Calculated properties

Calculations on the (110) surface of LaMgSi [I41md] (6.1 Å film) with DFT (LDA) yield a surface formation energy of 1.1 J m-2.